Calculated properties

## CuHg₂ScSe₄ [I-4]
TASK results
average electron effective mass: 0.39 m_e

## SrCaMgTeO₆ [Cm]
r2SCAN+D3(BJ)-ATM results
maximum phonon frequency at Γ (simulation cell): 773.4 cm-1